DFT results

## La3Si2N3O4 (space group I-4m2), fixed La3Ti2N3O4 cell
r²SCAN results
remark: doubtful
hole effective mass (harmonic mean over directions): 4.655 m₀

## InLiH2F2 (space group R3m), under 8 GPa pressure
mBJ results
hole effective mass (harmonic mean over directions): 1.152 m₀

## MgZn2S3 (space group Cc), sheared by +5.4% between the [001] and [010] axes
LDA results
hole effective mass (harmonic mean over directions): 0.460 m₀
E_strain: 6.078 meV per atom
shear stress component: 1.830 GPa

## InAlSb2 (space group P-4m2), +2% biaxial strain in the (110) plane, other dimensions held
revTPSS results
hole effective mass (harmonic mean over directions): 0.070 m₀
E_strain: 7.509 meV per atom
average in-plane normal stress (+ tensile, − compressive): 1.929 GPa

## Sc2GaYN4 (space group Imm2)
GGA-PBEsol results
remark: doubtful: the gap is so narrow that the bands may be inverted
hole effective mass (harmonic mean over directions): 0.367 m₀

## CuHgSBr (space group Pmma)
LDA results
remark: doubtful
hole effective mass (harmonic mean over directions): 0.901 m₀

## GaAl7N8 (space group P3m1)
LDA results
hole effective mass (harmonic mean over directions): 0.779 m₀

## Ge11Si3 (space group Cm)
GGA-PBEsol results
hole effective mass (harmonic mean over directions): 0.077 m₀

## ordered SnZr0.5Ti0.5O3 (space group Pmm2), +1% strain applied along the [001] axis
LDA results
remark: doubtful
hole effective mass (harmonic mean over directions): 0.538 m₀

## Ba2TiSnO6 (space group P4/mmm), +1.2% strain applied along the [001] axis
SCAN results
remark: doubtful
hole effective mass (harmonic mean over directions): 1.167 m₀

## cubic perovskite lead metastannate (space group Pm-3m)
r2SCAN+rVV10 results
remark: doubtful
hole effective mass (harmonic mean over directions): 1.415 m₀

## tetragonal LaVO4 (space group I41/amd), +1% biaxial strain in the (100) plane
GGA-PBEsol results
remark: doubtful
hole effective mass (harmonic mean over directions): 1.466 m₀